Simulation summary

[MS2] LiO2Cl, bromine-on-chlorine substitution in a sheet, 1 of 8 replaced (remark: doubtful: it includes the strain energy of another functional's geometry): substitution energy E_sub = 0.0 eV
[PET-MAD-S 1.6 (machine-learned potential)] MgAgCuIn (space group #216), zinc-on-indium substitution, 1 of 8 replaced: substitution energy E_sub = 0.0 eV